Simulation summary

When Ca3Zn2Ga [P4/mmm] (+0.5% biaxial strain in the (100) plane) is calculated with HSE, the lowest optical phonon at the zone centre (negative if imaginary) is 79.69 cm⁻¹.

We ran r²SCAN on H4NF [P-43m] (sheared by +1.5% between the [110] and [001] axes) and found that its lowest optical phonon at the zone centre (negative if imaginary) is 231.9 cm⁻¹.

When SrTiPt2Ga [I-4m2] ((001) in-plane biaxial strain of -1.5%, no out-of-plane cell relaxation) is calculated with GGA-PBEsol, the lowest optical phonon at the zone centre (negative if imaginary) is 97.64 cm⁻¹.

When CsKLi2Sn2S4 [Cm] is calculated with r²SCAN, the lowest optical phonon at the zone centre (negative if imaginary) is 24.23 cm⁻¹.

We ran vdW-DF3-opt2 on 1T-PtS2 (sheared by +1.12% between the [1-100] and [0001] axes) (remark: doubtful: it relaxed to a cell whose proportions differ from the given one's by over 8%) and found that its lowest optical phonon at the zone centre (negative if imaginary) is 289.1 cm⁻¹.

We ran PET-OMat-S+D3(BJ) (machine-learned potential) on MgCdZn4O6 [Pmm2] and found that its lowest optical phonon at the zone centre (negative if imaginary) is 50.70 cm⁻¹, its mean lattice thermal conductivity at 300 K is 13.55 W/(m K) and its mean lattice thermal conductivity at 300 K with a single isotope of each element is 14.49 W/(m K).

When TaRuAl [Cmcm] is calculated with MACE-MPA-0 (machine-learned potential), the lowest optical phonon at the zone centre (negative if imaginary) is 86.06 cm⁻¹.

We ran GGA-PBEsol on La4Ti3O12 [R-3] (+2.25% equibiaxial strain in (0001)) and found that its lowest optical phonon at the zone centre (negative if imaginary) is 69.43 cm⁻¹, its mean electronic relative permittivity is 6.100, its long-wavelength refractive index (mean over directions) is 2.470 and its birefringence (extraordinary less ordinary index) is -0.193.